DFT results

- gas-phase dissociative ionization e⁻ + StBu → (CH3)2CS + CH3⁺ + 2 e⁻, parent molecule: tert-butanethiyl radical: r2SCAN-D4//ωB97X-D3(BJ) (remark: not checked against measurements) thermochemical threshold Eth(0 K) 11.36 eV